3C-carborundum, Zn(Si) defect, 3C polytype, charge -1, spin 1/2, about C3v symmetry, nucleus: Si with 4 C at 1.84 to 1.90 Å, 4.93 Å from the atom with the most spin, mean of 3 alike
functional: r²SCAN on HSE06 geometries
remark: the isotropic part lacks core polarization
²⁹Si a_iso: -3.16 MHz
axial component b of the ²⁹Si hyperfine tensor (A∥ = a + 2b): -1.47 MHz